Computed values

* Nb3VSe10 [Pm]: r²SCAN+D3(BJ) shortest distance from Nb to its first shell of neighbours 2.276 Å, longest distance from Nb to its first shell of neighbours 2.888 Å
* NbO4V [No. 11]: GGA-PBEsol shortest distance from Nb to its first shell of neighbours 1.818 Å, longest distance from Nb to its first shell of neighbours 2.074 Å